DFT results

Within HSE06, orthorhombic TiPSe in Immm is found to have a volume of 16.2 Å³ per atom.
Within PBEsol, trigonal Sc₂Ir₃Zn in P3̄m1 is found to have a volume of 15.2 Å³ per atom.
orthorhombic VRu₂ in Immm (+1.6% biaxial strain in the (100) plane) was studied in OFR2, where its volume equals 13.6 Å³ per atom.
Within LDA, tetragonal Zr₂TiCu in P4/mmm is found to have a volume of 17.5 Å³ per atom.
Within PBEsol, tetragonal NbGeP in P4/nmm is found to have a volume of 15.6 Å³ per atom.
Cr3WSb8 in P422 (-2.4% biaxial strain in the (110) plane) was studied in optPBE-vdW, where its volume equals 20.7 Å³ per atom.
NaZn2GaO4 in I-42m was studied in PBEsol, where its volume equals 12.3 Å³ per atom.
orthorhombic LaFeSi₃ in Fmm2 was studied in r2SCAN-L, where its volume equals 17.0 Å³ per atom.
Within HSE06, CuZn2Ga in P63/mmc is found to have a volume of 15.1 Å³ per atom.
Ta3Mn in P4/mmm was studied in r2SCAN, where its volume equals 16.1 Å³ per atom.
orthorhombic PtSiGe in Pmn2₁ was studied in HSE12, where its volume equals 16.5 Å³ per atom.
D019 Ti₃Sn in P6₃/mmc was studied in HSE06, where its volume equals 17.6 Å³ per atom.
Hg2Pb2TeSe3 in Fmm2 was studied in r2SCAN, where its volume equals 35.9 Å³ per atom.
orthorhombic GaAlSb₂ in Pmm2 was studied in LDA, where its volume equals 28.0 Å³ per atom.
Within HSE06, monoclinic Zr₄PdPtSi₄ in C2/m is found to have a volume of 16.8 Å³ per atom.
Within r2SCAN, CoIr3Sb4Te4 in R3 (+2.4% biaxial strain in the (0001) plane) is found to have a volume of 22.6 Å³ per atom.